Sc2Cd2O in P-3m1 | r2SCAN+rVV10 | highest ⁴⁵Sc NQR frequency 1.88 MHz